Calculated properties

Task: estimate the DFT-PBEsol result for Ca2TiPb3O10 in P-1.
Answer: Pb–neighbour distance averaged over the 4 closest atoms 2.132 Å